r2SCAN meta-GGA predicts that SnSi4Ge (Cm) has an a-axis length of 6.920 Å, a cell parameter along the b axis of 3.997 Å, a length of lattice vector c of 9.866 Å, a crystal density of 3.696 g/cm³, a mean distance to the closest neighbouring atom of 2.409 Å and an average nearest-neighbor distance for germanium atoms of 2.384 Å.